Calculated properties

compound & system & functional & remark & result \\
\hline
fluorinated monoclinic HfO2(-111) with a surface F density of 18.3 × 10¹⁴ cm⁻² & I atom (bonded to Hf of the surface) of reacted HfI4 (split into HfI3 (on F) and I (on Hf)), coverage 0.76 per nm² & PBEsol ΔSCF on r2SCAN+rVV10 geometries & not checked against measurements; the surface is metastable, as it has a lower form; other products may be lower & core-level I 3d5/2 binding-energy shift (relative to I bonded to Hf in gaseous HfI4) -1.13 eV \\
adsorbate-free Cu(111) & I atom (bonded to C, and to 2 Cu of the surface) of intact adsorbed EtI, coverage 1.14 per nm² & PBEsol ΔSCF on r2SCAN+rVV10 geometries & not checked against measurements & core-level I 3d5/2 binding-energy shift (relative to I bonded to C in gaseous EtI, after adding the adsorbate-free surface's work function) -1.06 eV \\
hydroxylated α-Al2O3(0001) (15.3 bridging OH/nm²) & I atom (bonded to Zr; accepting 2 H bonds from O; one of 4 alike) of intact adsorbed ZrI4, coverage 0.73 per nm² & PBEsol ΔSCF on r2SCAN+rVV10 geometries & not checked against measurements & core-level I 3d5/2 binding-energy shift (relative to I bonded to Zr in gaseous ZrI4) -3.26 eV \\
bare TiN(100) & I atom (bonded to C, and to Ti of the surface) of intact adsorbed EtI, coverage 0.86 per nm² & r2SCAN ΔSCF on r2SCAN+rVV10 geometries & not checked against measurements & core-level I 3d5/2 binding-energy shift (relative to I bonded to C in gaseous EtI, after adding the adsorbate-free surface's work function) -2.84 eV; initial-state part of the I 3d5/2 shift (relative to I bonded to C in gaseous EtI, after adding the adsorbate-free surface's work function) 0.58 eV; final-state (screening) part of the I 3d5/2 shift (relative to I bonded to C in gaseous EtI, after adding the adsorbate-free surface's work function) -3.42 eV \\
Ir(111) with one fcc-bound O atom per four top-layer Ir atoms (2×2 periodicity) & I atom (in HfI3; bonded to Hf) of reacted HfI4 (split into HfI3 (on Ir and O) and I (on Ir)), coverage 0.98 per nm² & r2SCAN ΔSCF on r2SCAN+rVV10 geometries & not checked against measurements; other products may be lower; a charge-transfer final state, so the main line may lie higher & core-level I 3d5/2 binding-energy shift (relative to I bonded to Hf in gaseous HfI4, after adding the adsorbate-free surface's work function) -1.86 eV; final-state (screening) part of the I 3d5/2 shift (relative to I bonded to Hf in gaseous HfI4, after adding the adsorbate-free surface's work function) -1.54 eV \\
NH2/NH-terminated β-Si3N4(0001) with 6.0 NH2 nm⁻² and 6.0 NH nm⁻² & I atom (bonded to Si) of intact adsorbed SiH2I2, coverage 0.67 per nm² & r2SCAN ΔSCF on r2SCAN+rVV10 geometries & not checked against measurements & core-level I 3d5/2 binding-energy shift (relative to I bonded to Si in gaseous SiH2I2) -2.72 eV; initial-state part of the I 3d5/2 shift (relative to I bonded to Si in gaseous SiH2I2) -1.75 eV; final-state (screening) part of the I 3d5/2 shift (relative to I bonded to Si in gaseous SiH2I2) -0.97 eV \\
(2×1)-reconstructed Si(100) surface with each dimer atom capped by one H & I atom (in H2ISi; bonded to Si) of the adsorbed product of the step Si-H* + SiH2I2 → Si-SiH2I* + HI, coverage 0.85 per nm² & HSE06 ΔSCF on r2SCAN+rVV10 geometries & not checked against measurements; the product may have lower forms & core-level I 3d5/2 binding-energy shift (relative to I bonded to Si in gaseous SiH2I2) -1.87 eV \\
NiAl(110) (clean surface) & I atom (bonded to Si; one of 3 alike) of intact adsorbed SiI4, coverage 1.08 per nm² & r2SCAN ΔSCF on r2SCAN+rVV10 geometries & not checked against measurements; at best metastable, as a reacted form is lower & core-level I 3d5/2 binding-energy shift (relative to I bonded to Si in gaseous SiI4, after adding the adsorbate-free surface's work function) -1.69 eV; initial-state part of the I 3d5/2 shift (relative to I bonded to Si in gaseous SiI4, after adding the adsorbate-free surface's work function) 0.54 eV; final-state (screening) part of the I 3d5/2 shift (relative to I bonded to Si in gaseous SiI4, after adding the adsorbate-free surface's work function) -2.23 eV \\